Simulation summary

rev-vdW-DF2 predicts that GeSb2Se2Te2 (space group R3m) (-1% uniaxial strain along [11-20]) has a length of lattice vector a of 4.158 Å, a unit-cell parameter c of 40.12 Å, a volumetric mass density of 6.088 g/cm^3, an average nearest-neighbour interatomic distance of 2.871 Å, a shortest Te–X distance (X in the first shell) of 2.809 Å and a maximum distance from Te to its first-shell neighbors of 3.183 Å.
DFT (PBEsol) predicts that Ag2Cu4NiPt (space group P4/mmm) has a length of lattice vector a of 4.264 Å, a unit-cell parameter c of 11.42 Å, a volumetric mass density of 11.57 g/cm^3 and an average nearest-neighbour interatomic distance of 2.552 Å.
DFT (PBEsol) predicts that CdO2Zn (space group P3m1) (+1.5% (0001) biaxial strain) has a length of lattice vector a of 3.433 Å, a unit-cell parameter c of 16.63 Å, a volumetric mass density of 6.158 g/cm^3, an average nearest-neighbour interatomic distance of 2.039 Å, a shortest Zn–X distance (X in the first shell) of 1.946 Å and a maximum distance from Zn to its first-shell neighbors of 2.051 Å.
DFT (PBE) gives Dy9Nb4Ni (space group P63/mmc) a length of lattice vector a of 9.511 Å and a unit-cell parameter c of 9.196 Å.